Calculated properties

| Compound | Space group | System | Method | Remark | Result |
|---|---|---|---|---|---|
| Cu2Al | - | slab model of the (001) surface, ≈11 Å thick, Al → Sn substitution at the outermost Al sites | OFR2 | - | computed E_g 0.00 eV |
| (11-20) Y2AsSb surface | #194 | 6.2 Å thick film | HSEsol | doubtful: this k-mesh is coarse for a metal | electron affinity (EA) 3.79 eV |
| CsCl-type VRu | - | potassium substitutional on vanadium, 1/16 substitution | r2SCAN+SOC | doubtful: it includes the strain energy of another functional's geometry | substitution energy E_sub 5.15 eV |
| Ca5Se4Te | #87 | neutral selenium self-interstitial, 30-atom supercell, referenced to the pure elements | PET-OMat-S (machine-learned potential) | - | defect formation energy 1.57 eV |